HSE06 predicts that BiK₂Rb (Fm3̄m) has a calculated bandgap energy of 0.7 eV.
PBEsol gives Mg$_{5}$PdSn (P4/mmm, no. 123) (remark: without LO-TO splitting) a highest-frequency Γ mode without LO–TO splitting of 293 cm-1.
HSE06 predicts that GdMnFeSi2 (I-4m2) has an average DOS within approximately ±0.4 eV of the Fermi level of 0.275 states/eV per atom, a spin polarization near E$_{F}$ of -28.08 % and a largest on-site spin moment of 7.036 μ_B.
Stillinger-Weber (force field) predicts that CdHgSSe (R3m, no. 160) has a cell volume per atom of 26 Å^3/atom.
r2SCAN predicts that Mg2Hg4SeS5 (Cm) has a directional harmonic mean hole mass ⟨1/m$_{h}$*⟩⁻¹ of 0.280 m_0, a maximum phonon frequency at Γ (simulation cell) of 342.4 cm-1 and a mixing energy relative to MgHg$_{2}$S$_{3}$ and MgHg$_{2}$Se$_{3}$ in the Imm2 structure of 7.218 meV per atom.
PBEsol gives HfV$_{5}$ (Cmmm, no. 65) an average DOS within approximately ±0.2 eV of the Fermi level of 1.683 states/eV per atom, a Drude plasma energy ħω_p averaged over directions of 5.434 eV and a direction-averaged ρλ of 5.412 10⁻¹⁶ Ω m².
OFR2 predicts that GeSSe (P-3m1) (on the lattice of HfSSe) has a calculated bandgap energy of 0.3 eV.
HSE06+D3 gives Sc$_{2}$CF$_{2}$ (R$\bar{3}$m, no. 166) ((0001) in-plane biaxial strain of +2.25%) a cell volume per atom of 14 Å^3/atom.
HSE06 gives Al$_{4}$As$_{2}$PSb (I$\bar{4}$, no. 82) a calculated lowest direct bandgap of 1.748 eV.
PBEsol predicts that Ni2ZrGe2 (I4/mmm) (remark: without LO-TO splitting) has a highest-frequency Γ mode without LO–TO splitting of 303 cm-1.
HISS predicts that In$_{2}$Ga$_{4}$PSb$_{5}$ (P3m1, no. 156) (at the lattice parameters of In$_{2}$Ga$_{4}$PAs$_{5}$) has a calculated lowest direct bandgap of 0.623 eV.
PBEsol predicts that NaSrAlH6 (F-43m) has a calculated lowest direct bandgap of 2.357 eV.
PBEsol predicts that BaCa$_{2}$Sb$_{2}$ (P$\bar{3}$m1, no. 164) has a stiffness matrix element C13 of 22.59 GPa, a stiffness matrix element C33 of 39.44 GPa, a stiffness matrix element C44 of 24.85 GPa, a Poisson's ratio (Voigt–Reuss–Hill average) of 0.269, an isotropic aggregate V$_{P}$ of 3.684 km s⁻¹ and a transverse elastic wave velocity in the polycrystal of 2.071 km s⁻¹.
SevenNet-l3i5 (machine-learned potential) predicts that Ti$_{2}$RhPtIn$_{2}$ (P$\bar{6}$m2, no. 187) has a stiffness matrix element C44 of 13.53 GPa, a Poisson's ratio (Voigt–Reuss–Hill average) of 0.431, an isotropic aggregate V$_{P}$ of 4.110 km s⁻¹, a transverse elastic wave velocity in the polycrystal of 1.427 km s⁻¹ and a Debye temperature from elastic wave velocities of 186.2 K.
PET-MAD-S 1.6 (machine-learned potential) predicts that NaIn$_{2}$ClBr$_{2}$ (I4/mmm, no. 139) has a lowest ω$_{opt}$(Γ) (< 0 if imaginary) of -68.30 cm-1.
r2SCAN predicts that Y$_{2}$AlInO$_{6}$ (Cm, no. 8) ((100) in-plane biaxial strain of -1%) has a cell volume per atom of 13 Å^3/atom.